Task: estimate the r2SCAN+U result for Li3Fe2F7 in C2/c, no. 15.
Answer: net magnetic moment 0.0 μB/atom

Task: estimate the RPA, on RPBE's structures result for the (110) surface of HfZr2Sb in I-4 (sites: 1).
Answer: adsorption energy of OH in the RPA -2.30 eV

Q: What does RPBE give for Fe3Co4 (110) in I4/mmm, no. 139?
A: The adsorption energy of whole CO in RPBE is -1.27 eV.

Q: What does r2SCAN+rVV10 give for KCu2NbSe4 (010) in Ama2, no. 40?
A: The semilocal electron affinity is 2.96 eV and the semilocal ionisation energy is 4.56 eV.

Task: estimate the HSE06 result for V3Si2O8 in P21/c, no. 14.
Answer: calculated band gap 1.7 eV

Task: estimate the r2SCAN+rVV10 result for Tl2MoI6 in R-3.
Answer: formation energy -0.5 eV/atom

Task: estimate the r2SCAN result for Y5Si4 (100) in P21/c, no. 14.
Answer: work function 4.5 eV

Task: estimate the r2SCAN result for Hf3ZrC4 (100) in Pm-3m, no. 221.
Answer: surface energy 1.8 J/m2